DFT-PBEsol run on IrTi2Si2 [Immm, no. 71] finished: v_L (polycrystal) = 6.400 km s⁻¹, polycrystalline shear wave velocity = 3.540 km s⁻¹, θ_D from the mean sound velocity = 481.1 K
SevenNet-l3i5 (machine-learned potential) run on W3Fe [Fm-3m] (remark: not the ground state) finished: v_L (polycrystal) = 4.528 km s⁻¹, polycrystalline shear wave velocity = 1.957 km s⁻¹, θ_D from the mean sound velocity = 265.3 K
DFT-PBEsol run on LaAg4In [F-43m] finished: v_L (polycrystal) = 3.899 km s⁻¹, polycrystalline shear wave velocity = 2.001 km s⁻¹, θ_D from the mean sound velocity = 244.3 K
DFT (LDA) run on CaSrNBr [P2/m, no. 10] finished: v_L (polycrystal) = 5.029 km s⁻¹, polycrystalline shear wave velocity = 2.904 km s⁻¹, θ_D from the mean sound velocity = 347.5 K
PET-OMAD-S (machine-learned potential) run on RhV6Si [Pm-3, no. 200] finished: v_L (polycrystal) = 6.800 km s⁻¹, polycrystalline shear wave velocity = 3.649 km s⁻¹, θ_D from the mean sound velocity = 518.4 K
DFT-PBEsol run on Cu2GaBSe4 [I-4] finished: v_L (polycrystal) = 4.856 km s⁻¹, polycrystalline shear wave velocity = 2.602 km s⁻¹, θ_D from the mean sound velocity = 324.3 K
DFT-PBEsol run on ordered In0.25Ga0.25Al0.5As0.25P0.25Sb0.5 [P1, no. 1] finished: v_L (polycrystal) = 4.686 km s⁻¹, polycrystalline shear wave velocity = 2.607 km s⁻¹, θ_D from the mean sound velocity = 290.6 K
DFT-PBEsol run on Ba2AlIn3Se4Te4 [Pm] finished: v_L (polycrystal) = 2.758 km s⁻¹, polycrystalline shear wave velocity = 1.525 km s⁻¹, θ_D from the mean sound velocity = 157.3 K